First-principles data

[PBEsol] (101) surface of α-cristobalite SiO₂ with 4.9 Q³ silanols/nm², band of the antisymmetric N-C stretch of CH3 bonded to N (mixed with the rock of CH3 bonded to N; the lower in wavenumber of 2 such; one mode per cell) at the reacting site before the step O-Hf(C5H5)(NMe2)2* → O-HfH(C5H5)(NMe2)* + MeN=CH2 (earlier: HfCp(NMe2)3 binds at O-H and loses NMe2 as HNMe2), A_cell = 1.6 nm² (remark: not checked against measurements; rough, from few k-points): in-plane IR intensity per cell (x + y) = 21 km/mol
[r2SCAN+rVV10] fully passivated Si(100)-2×1 with one NH₂ on each dimer atom along one side of the row and one H on each along the other, band of the wag of NH2 bonded to Si (4 modes per cell), A_cell = 1.2 nm² (remark: not checked against measurements): surface-normal component of the infrared intensity per cell = 200 km/mol